Calculated properties

HSE06 hybrid DFT run on RbLiGeF6 in P312, (11-20) surface, 5.2 Å film finished: theoretical bandgap = 8.46 eV
DFT-LDA run on CdSnSiO5 in C2/c, neutral silicon vacancy (V_Si), supercell of 48 atoms (remark: doubtful) finished: theoretical widest band gap in the vicinity of the Fermi level = 1.383 eV
optPBE-vdW run on ScSbTe in Pnma finished: volume = 26.1 Å3/atom
PET-OMAD-S (machine-learned potential) run on Ta6Nb5 in C2/m, neutral Ta vacancy (site 3 of 3), 33-atom cell, Ta-rich finished: formation energy = 2.83 eV
PET-MAD-S 1.6 (machine-learned potential) run on BaScAs in P4/nmm finished: lowest zone-centre optic mode frequency (negative when imaginary) = 51.17 cm-1
B1WC run on RaS2 in C2/c, selenium-for-sulfur substitution (Se_S), substituted fraction x = 1/16 finished: theoretical widest band gap in the vicinity of the Fermi level = 2.657 eV, theoretical electronic gap between occupied and empty levels = 2.657 eV
GGA-PBEsol run on ZrNiCuAl in P-3m1, neutral zirconium on the copper site (Zr_Cu), supercell of 32 atoms finished: density of states N(E) averaged over approximately E_F ± 0.4 eV = 0.604 states/eV per atom
PBEsol+DMFT run on RhNi4Cu4 in I4/mmm, (001) slab, 3.5 Å thick film finished: largest paramagnetic-state d-shell local moment at long times = 0.641 Bohr magnetons, largest instantaneous d-shell magnetic moment = 1.172 Bohr magnetons, quasi-particle mass in units of the bare band mass = 3.411
N12 run on MgCu3Zn9 in P-1, neutral magnesium on the zinc site (Mg_Zn) (14-fold site), 26 atoms per supercell, pure elements as reference (remark: doubtful: it includes the strain energy of another functional's geometry) finished: formation energy = 0.02 eV
HISS run on V5Cu in Cmmm, (010) surface, 18.0 Å film finished: theoretical bandgap = 0.00 eV
GGA-PBEsol run on L12 PdCu3 in Pm-3m, Au substituting for Cu, 3.7% Au finished: density of states N(E) averaged over approximately E_F ± 0.4 eV = 0.379 states/eV per atom
GGA-PBEsol run on CsCuF3 in P4/mbm (remark: doubtful) finished: polycrystalline shear modulus in the Voigt-Reuss-Hill approximation = 18.75 GPa, VRH Young's modulus = 47.20 GPa, elastic constant C11 = 44.48 GPa, elastic constant C12 = 9.70 GPa, elastic constant C13 = 25.84 GPa, elastic constant C33 = 130.6 GPa
SevenNet-l3i5 (machine-learned potential) run on FeCo4Ge in C2/m (remark: without LO-TO splitting) finished: highest phonon wavenumber at q = 0 (without LO–TO splitting) = 247 cm-1
HSE06 hybrid DFT run on ZrFe4Au in F-43m, aluminum-for-iron substitution (Al_Fe), substituted fraction x = 1/16 finished: energy of substitution = -0.73 eV
GGA-PBEsol run on CrIr2Zn in P4/mmm, (110) slab, 9.6 Å thick film finished: average nearest-neighbor distance = 2.508 Å, slab thickness between the outermost nuclei = 8.069 Å, shortest interatomic distance = 2.370 Å
PBEsol+D3(BJ) run on K2NaI3 in Immm finished: theoretical bandgap = 3.46 eV
HSE06 hybrid DFT run on ordered Hf0.5Zr0.5V2 in F-43m finished: density of states N(E) averaged over approximately E_F ± 0.4 eV = 1.611 states/eV per atom
r2SCAN meta-GGA run on ordered Hf2Ge0.5Si0.5 in I422, (100) slab, 9.8 Å thick film finished: theoretical bandgap = 0.00 eV
r2SCAN meta-GGA run on La2PdAs in Cmcm finished: density of states N(E) averaged over approximately E_F ± 0.2 eV = 0.642 states/eV per atom
mBEEF run on Zr4NiSn in P4/mcc, lead-for-tin substitution (Pb_Sn), substituted fraction x = 1/4 finished: density of states N(E) averaged over approximately E_F ± 0.4 eV = 1.167 states/eV per atom
AM05 run on TiPtSi in Pnma, Nb substituting for Ti, 1 in 8 (remark: doubtful: it includes the strain energy of another functional's geometry) finished: energy of substitution = 0.56 eV
GGA-PBEsol run on SrPt2In2 in C2/m, (110) surface, 12.1 Å film finished: work function Φ = 4.20 eV
r2SCAN meta-GGA run on Sr2FeNbO6 in Fm-3m, Ni substituting for Fe, 1 in 4 (remark: not the ground state) finished: unit cell dimension a = 7.923 Å, avg. dopant–NN distance (6 neighbors) = 1.997 Å, relative change in volume per atom = -1.160 %
GGA-PBEsol run on IrCuAl6 in P4/mmm, manganese-for-copper substitution (Mn_Cu), substituted fraction x = 1/4 (remark: doubtful) finished: total spin moment per cell = 0.752 Bohr magnetons